First-principles data

Q: What does HSE06 on r2SCAN geometries give for the recoil ejection of O from the surface of bare rutile-type TiO$_2$(110) (kick along the outward normal to the O atom, which has 2 O-Ti bonds to the surface and is outermost, 1.15 nm² cell at 0 K) (remark: not checked against measurements)?
A: The frozen-atom removal energy (to take neutral O far away with every atom frozen) is 8.02 eV.

Task: estimate the r2SCAN+rVV10 result for a C atom (in C7H9MgO3; bonded to O and 3 C) of the adsorbed product of the step O-Mg(EtCp)* + O3 → O-Mg(EtCpO3)* (earlier: Mg(EtCp)2 binds at O-H and loses EtCp as EtCpH) on α-cristobalite SiO2(101) with 4.9 single silanols per nm² (coverage 0.61 per nm²) (remark: the product may have lower forms).
Answer: bond length C-O 1.44 Å, shortest bond length C-C 1.52 Å, longest bond length C-C 1.58 Å and height above the adsorbate-free surface's top heavy atom 2.5 Å